rhombohedral MgHg3S2Se2 in R3m, No. 160; DFT-r2SCAN (remark: without LO-TO splitting); highest phonon wavenumber at q = 0 (without LO–TO splitting): 297 1/cm
monoclinic MnFeCo3PtNi2 in P2/m, No. 10; DFT-HSE06; density of states within about 0.2 eV of the Fermi energy: 0.324 states/eV per atom; near-EF spin polarization: -26.89 %; maximum local spin moment: 3.854 μ_B
rhombohedral PtCu6 in R-3, No. 148; DFT-PBEsol; C33: 304.5 GPa; C44: 47.66 GPa; isotropic Poisson ratio (VRH): 0.359; longitudinal sound speed in the polycrystalline material: 4.765 km/s; shear sound speed (polycrystalline): 2.236 km/s; θD from the mean sound velocity: 327.8 K
hexagonal Al2CuAgO4 in P-6m2, No. 187; DFT-PBEsol; enthalpy of formation: -2.1 eV per atom
cubic TaRu4Au in F-43m, No. 216; vdW-DF-C09 (remark: doubtful: it includes the strain energy of another functional's geometry); enthalpy of formation: 0.2 eV per atom
orthorhombic MnAu5 in Amm2, No. 38; SOGGA; density of states within about 0.4 eV of the Fermi energy: 0.393 states/eV per atom; maximum local spin moment: 3.988 μ_B
monoclinic Li3VO4 in P2/c, No. 13, -1% [010] uniaxial strain; DFT-HSE06; maximum first-shell bond length around vanadium: 1.847 Å; average Poisson strain: 0.173 %
rhombohedral Mg2Sn2S3Se in R-3m, No. 166; DFT-PBEsol; volume per atom: 21 Å3/atom
NbSe2Cl2, 2D sheet; HLE17; electron effective mass: 1.36 m0
orthorhombic InGa3N4 in Pmm2, No. 25; GFN1-xTB (tight binding); volume per atom: 14 Å3/atom
monoclinic C8H7NO2 in P21, No. 4; rVV10; lowest Γ-point phonon frequency excluding acoustic modes (imaginary reported as negative): 38.81 1/cm
monoclinic Ir5NiSi6 in C2/m, No. 12; MACE-MPA-0 (machine-learned potential); K0: 208 GPa
hexagonal CrSn2 in P6222, No. 180, -0.75% isotropic strain within the (0001) plane; PBEsol+DMFT; largest paramagnetic-state d-shell local moment at long times: 3.174 μ_B; maximum equal-time d-shell moment: 3.517 μ_B
tetragonal CdB2O4 in I4/m, No. 87, -3.6% [001] uniaxial strain; evGW@r2SCAN; theoretical min. direct gap: 6.577 eV
C3H9ClSn in P21/m; DFT (LDA); theoretical min. direct gap: 4.939 eV
LuAu2Sn in Fm-3m; DFT-HSE06 (remark: doubtful: it includes the strain energy of another functional's geometry); enthalpy of formation: -0.6 eV per atom